otherwise H-covered 3C-SiC(001)-2×1, reaction Cl* → Cl(g) (desorption of a radical) at a surface Si atom, a neighbouring Si bears H, 1.52 nm² cell
functional: r²SCAN+rVV10
remark: not checked against measurements
energy of desorption: 4.50 eV

otherwise clean AlAs(001)-c(4×4)β, reaction CH3* → CH3(g) (desorption of a radical) at a surface As atom, a neighbouring As bears nothing, the dimer is the middle one of its block, 1.28 nm² cell
functional: HSE06-D3(BJ)//r²SCAN+rVV10
remark: not checked against measurements
energy of desorption: 1.29 eV

otherwise clean InP(111)A-2×2, reaction H* → H(g) (desorption of a radical) at a surface In atom, a neighbouring P bears nothing, 1.80 nm² cell
functional: rev-vdW-DF2//r²SCAN+rVV10
remark: not checked against measurements
energy of desorption: 1.52 eV

β2(2×4) reconstruction of otherwise bare InAs(001), reaction H* → H(g) (desorption of a radical) at a surface In atom at the trench's edge, next to an unterminated As atom, 2.96 nm² supercell
functional: rev-vdW-DF2//r²SCAN+rVV10
remark: not checked against measurements
energy of desorption: 1.58 eV

otherwise clean GaP(110) surface, reaction Ga(CH3)2* → GaCH3* + CH3(g) (desorption of a radical) at a surface P atom, surface supercell of 1.25 nm²
functional: HSE06-D3(BJ)//r²SCAN+rVV10
remark: not checked against measurements
energy of desorption: 2.82 eV